Simulation summary

When RuCp2 adsorbed on bare Ir(111) (coverage 0.98 per nm², intact) is calculated with r2SCAN+rVV10 (remark: partly dissociated, with a bond stretched by over 18%; at best metastable, as a reacted form is lower in r2SCAN+rVV10), the deformation energy of the substrate is 0.51 eV and the energy cost of distorting the adsorbate from its free geometry to its adsorbed geometry is 6.89 eV.
We ran r2SCAN+rVV10 on the band of the Al-O stretch of O bonded to Al and two Zn (one mode per cell) at the reacting site after the step O-AlCl2* + H2O → O-AlCl(OH)* + HCl (earlier: AlCl3 monomer binds at O-H and loses Cl as HCl) on amorphous InGaZnO$_4$ with 6.9 OH/nm² (cell covering 1.2 square nanometres) (remark: not checked against measurements; one small patch, and a learned potential made the glass; noisy force constants; the product may have lower forms) and found that its per-cell infrared absorption intensity for light polarized normal to the surface is 130 km/mol.
When the addition MoOCl$_4$(g) + HCOOH(g) → Mo(HCOO)(OH)Cl$_4$(g) is calculated with transition-state theory with Eckart tunneling on ωB97M-V//ωB97X-D3(BJ) (remark: not checked against measurements; may be far slower at low pressure), the log10 of the fraction of collisions leading to reaction at 100 °C (high-pressure limit) is -20.4, the log10 of the fraction of collisions leading to reaction at 200 °C (high-pressure limit) is -17.2, the log10 of the fraction of collisions leading to reaction at 300 °C (high-pressure limit) is -15.1 and the log10 of the fraction of collisions leading to reaction at 400 °C (high-pressure limit) is -13.6.
We ran HSE06 on substitutional mercury on the hafnium site in m-hafnia (charge -1, spin 1/2, about C1 symmetry, nucleus: O with 3 Hf at 2.14 to 2.21 Å and 1 Hg at 2.21 Å, 4.36 Å from the atom with the most spin) and found that its ¹⁷O Fermi contact term is -28.1 MHz, its ¹⁷O dipolar hyperfine coupling T (A∥ = a$_{iso}$ + 2T) is -15.2 MHz, its nuclear quadrupole coupling constant of ¹⁷O is -3.09 MHz, its electric field gradient asymmetry parameter is 0.06, its ∫(ρ↑ − ρ↓) dV over the atom's Voronoi cell is 0.089 electrons and its s-projected spin magnetization within the atom's PAW sphere is 0.004 electrons.